At the r2SCAN meta-GGA level, Y7V8O24 [P1] shows a maximum local magnetic moment of 1.41 μB, a magnetization of 0.00 T and an energy change from FM to the most stable non-FM ordering of -4 meV per magnetic atom.
At the HSE06 hybrid DFT level, monoclinic Mg₂S₃Zn [Cc] shows a theoretical VBM–CBM gap of 4.2 eV.
At the r2SCAN meta-GGA level, tetragonal GeIn₄S₃ [I4/mmm] shows a volume of 22 Å³ per atom.
At the r2SCAN meta-GGA level, the (0001) surface of RbHf2N3 [P-3m1] shows a WF of 1.7 eV.
According to HSE06 hybrid DFT, hexagonal O₁₃Si₃SrY₄ [P6₃] has a theoretical direct gap E_g^dir of 6.49 eV and a theoretical band gap in the presence of spin-orbit coupling of 6.49 eV.
At the r2SCAN meta-GGA level, rhombohedral Al₈Mn₅ shows a G-modulus of 62 GPa and a tensile modulus of 150 GPa.
At the r2SCAN meta-GGA level, rhombohedral Mg₄₅Nd₁₂Sc [R3m] shows a volume of 26 Å³ per atom.
At the r²SCAN+rVV10 level, tetragonal K₃TaTe₆Zn₂ [I4/mcm] shows a bulk elastic modulus of 22 GPa.
At the HSE06 hybrid DFT level, orthorhombic ordered InAs₀.₅P₀.₅ [Pna2₁] shows a theoretical direct gap E_g^dir of 0.91 eV and a theoretical band gap in the presence of spin-orbit coupling of 0.83 eV.
At the r2SCAN meta-GGA level, a neutral O vacancy in Ba8ScHf3Ta4O24 [Pm-3m] (O-rich) shows an E_f of 7.1 eV.
At the r2SCAN meta-GGA level, triclinic CsF₈Ga₄H₃O₄ [P1] shows a G-modulus of 55 GPa and a tensile modulus of 137 GPa.
At the the study of doping limits (r²SCAN, against HSE06's band edges) level, 2-manganese tetraphosphide shows an n-type doping limit (E_CBM − E_F) of -0.48 eV, a Fermi-level limit for hole doping, measured upward from the top of the valence band of -0.88 eV and a lower of the two doping limits, each measured into the gap from its band edge of -0.88 eV.
According to RPBE, the (110) surface of NiCd2 [I4/mcm] (slab: large) (remark: relaxed again into space group P4/mmm, with a volume 21% larger than its try's) has a H adsorption energy (RPBE) of -0.36 eV.
At the r2SCAN meta-GGA level, FeB [Pccn] shows a G-modulus of 67 GPa and a tensile modulus of 184 GPa. When FeB (orthorhombic, Pnma) is measured, the Young's modulus is 600 GPa.
At the evGW0 level, Zn2PCl [I-42d] shows a theoretical VBM–CBM gap of 3.5 eV.
According to r²SCAN+rVV10, orthorhombic ordered Li₄GeTe₀.₅Se₃.₅ [Pmn2₁] has a magnetic moment per atom of 0.0 μB/atom.
According to r2SCAN meta-GGA, delta-YPS [Pnma] has a ΔH_f of -3.5 eV per atom.
At the r2SCAN meta-GGA level, K5LiCa3Ge6As12 [P-62m] shows a magnetic moment per atom of 0.0 μB/atom.
At the r2SCAN meta-GGA level, tetragonal MnPSi₂Ta₄ [I4/mcm] shows a ρ of 12.14 g/cm3, an atomisation energy per atom of 6.62 eV per atom and a total density of states (TDOS) at E_F of 0.459 per eV per atom.
According to r2SCAN meta-GGA, rhombohedral B₄Ba₂In₄LaN₄ [R3m] (remark: the magnetic order is undecided) has a magnetic moment per atom of 0.1 μB/atom.
According to r2SCAN meta-GGA, triclinic Mg₉P₂₀PdSi₁₀ [P1] has a theoretical VBM–CBM gap of 0.7 eV.
According to DD-RSH-CAM with spin-orbit coupling, monoclinic F₇In₂Tl [C2/m] has a theoretical VBM–CBM gap of 6.8 eV.
At the G0W0 from r²SCAN level, tetragonal Ca₄InLi₂O₈Tl [I4mm] (against: TiO2) shows a bandgap calculated with G0W0 of 1.17 eV.
According to DFT (PBEsol), orthorhombic CdLaNbO₇Ti [Imma] has a ρ of 6.05 g/cm3 and an energy above the lowest-energy combination of other phases of 9 meV atom⁻¹.
At the DD-RSH-CAM with spin-orbit coupling level, hexagonal cadmium(II) telluride (CdTe) [P6₄22] shows a theoretical VBM–CBM gap of 1.0 eV. In the lab, CdTe (phase not stated) shows a band gap of 1.44 eV (298 K, one of two polymorphs).
At the r2SCAN meta-GGA level, BaSnAs2 [C2/c] shows a bulk elastic modulus of 38 GPa.
At the HSE06 hybrid DFT level, Sr2SiO4 [Pnma] shows a theoretical direct gap E_g^dir of 5.30 eV, a theoretical band gap in the presence of spin-orbit coupling of 5.21 eV, a ρ of 3.95 g/cm3 and an energy above the lowest-energy combination of other phases of 25 meV atom⁻¹. Experiment gives Sr2SiO4 (Pnma) a density of 4.5 g/cm³ (orthorhombic, 298 K).
According to r2SCAN meta-GGA, orthorhombic B₅Ti₂W [Cmcm] has a magnetic moment per atom of 0.0 μB/atom.
At the r2SCAN meta-GGA level, antiperovskite AlNTi₃ shows a magnetic moment per atom of 0.0 μB/atom.
According to the study of a defect (r²SCAN, against HSE06's band edges), an In-on-Cd substitution (InCd) in monoclinic Cd₁₀Cu₄Ga₅LiS₂₀ [P2] has a mid-gap defect formation energy in the most favourable chemical-potential limit of -1.14 eV.
At the G0W0 with the Bethe-Salpeter equation (from r²SCAN) level, trigonal barium metaniobate (BaNb₂O₆) [P3̄1m] shows a lowest direct exciton energy (G0W0+BSE) of 4.66 eV and a theoretical binding energy of the exciton associated with the optical gap of 0.98 eV.
At the BEEF-vdW, on RPBE's structures level, a (111) slab of monoclinic Pd₅Se₄ [P2] shows a C adsorption energy (BEEF-vdW) of 2.72 eV, an E_ads of CH₃ (BEEF-vdW) of 0.47 eV and a BEEF-vdW adsorption energy of C relative to that of CH₃ of 2.24 eV.